NaMgVO4 in Pnma / r2SCAN+U / enthalpy of formation: -2.60 eV atom⁻¹